Simulation summary

r2SCAN+rVV10 gives a surface Mo atom (bonded to 10 Mo, and to C of the adsorbate; level with the adsorbate-free surface's top heavy atom; one of 3 alike) beside the adsorbed product of the step ZnEt* → Zn* + Et* (earlier: ZnEt2 dissociates at its bond to Et) on bare Mo(110) (coverage 0.89 per nm²) (remark: the product may have lower forms) a shortest bond length Mo-Mo of 2.65 Å, a longest bond length Mo-Mo of 3.17 Å and a bond length Mo-C (to the adsorbate) of 2.47 Å.